Simulation summary

compound & symmetry & system & method & remark & result & experiment \\
\hline
TiHfS$_{2}$Se$_{2}$ & - & free-standing 2D crystal, uniaxial strain of +0.8% parallel to the shortest primitive vector & DFT (PBE) & - & transverse strain in the plane -0.165 % & - \\
cubic Mg$_{4}$TeO$_{7}$ & F$\bar{4}$3m, cubic & - & DFT (PBEsol) & - & mean electron mass 0.29 m_e & - \\
rhombohedral SnBi$_{2}$PbO$_{6}$ & R32, rhombohedral & pressurized to 2.5 GPa & PBE0@PBE & - & calculated band gap 2.3 eV & - \\
zinc-blende aluminum arsenide & - & pressurized to 2 GPa & B3PW91 & - & calculated smallest direct gap 3.524 eV & AlAs (F-43m) at ambient pressure: smallest direct gap = 3.02 eV (300 K) \\
α-cristobalite-like carbon dioxide & P4$_{1}$2$_{1}$2, tetragonal & ε_[001] = +1.5%, uniaxial & DFT (PBEsol) & - & calculated smallest direct gap 6.640 eV & - \\
VAsBr & Cmmm & at 3 GPa & HSE03 & - & calculated band gap 0.0 eV & - \\
Na3SbTe4 & Pm-3m & - & DFT (PBEsol) & - & energy of formation -0.2 eV/atom & - \\
trigonal Hf$_{3}$Si$_{3}$C$_{4}$Ge$_{2}$ & P3m1, trigonal & - & DFT-LDA & doubtful: it includes the strain energy of another functional's geometry & energy of formation 0.0 eV/atom & - \\